{"compound": "amorphous Ga-Zn-O with Ga:Zn = 5:1", "system": "O atom (bonded to 3 Ga at 1.83 to 1.94 Å), undefected host, quenched structure no. 4", "method": "r2SCAN with semicore states", "remark": "such values missed their lab check; a learned potential made the glass; the sign means little, as η is near 1", "¹⁷O quadrupolar coupling constant C_Q [MHz]": -4.82}
{"compound": "amorphous Ga2O3", "system": "O atom (bonded to 3 Ga at 1.80 to 1.96 Å), defect-free, quenched sample 6", "method": "r2SCAN with semicore states", "remark": "such values missed their lab check; a learned potential made the glass", "¹⁷O quadrupolar coupling constant C_Q [MHz]": 4.81}
{"compound": "amorphous In-Zn-O with In:Zn = 1:3", "system": "O atom (bonded to 2 In and 2 Zn; 2.60 Å from the defect) at an O vacancy holding one H (charge -1; as H on metal; the missing O was bonded to 2 In and 1 Zn; nearest metals Zn at 1.9 Å, In at 2.1 Å, In at 2.2 Å, Zn at 2.6 Å and Zn at 2.9 Å)", "method": "DFT (r2SCAN)", "remark": "such values missed their lab check; a learned potential made the glass; it may ionize in a larger cell; metals trap two of the electrons, and in HSE06 such forms are almost never as stable as charge +1", "¹⁷O quadrupolar coupling constant C_Q [MHz]": 1.56, "η (EFG)": 0.78}
{"compound": "amorphous indium gallium zinc oxide with an atomic ratio of In:Ga:Zn = 1:4:1", "system": "O atom (bonded to 3 Ga and 1 Zn; to 2 Ga and 1 Zn without the defect; 2.47 Å from the defect) at interstitial H (charge -1; as H on metal; nearest metals Ga at 1.7 Å, Zn at 1.9 Å, Zn at 2.6 Å, Ga at 3.1 Å and Ga at 3.3 Å)", "method": "DFT (r2SCAN)", "remark": "such values missed their lab check; a learned potential made the glass; usually not the lowest form at this charge", "¹⁷O quadrupolar coupling constant C_Q [MHz]": 3.20, "η (EFG)": 0.64}